Simulation summary

Calculations on a nearest-neighbor B_Si–Fe_i pair in diamond cubic Si (charge 0, spin 3/2, about C3v symmetry, nucleus: Si with 1 B at 2.07 Å and 3 Si at 2.39 Å, 4.33 Å from the atom with the most spin) with r2SCAN on HSE06 geometries (remark: the isotropic part lacks core polarization) yield a ²⁹Si Fermi contact term of -17.8 MHz and an anisotropic part b of the silicon-29 hyperfine interaction (where A∥ = a + 2b) of -1.40 MHz.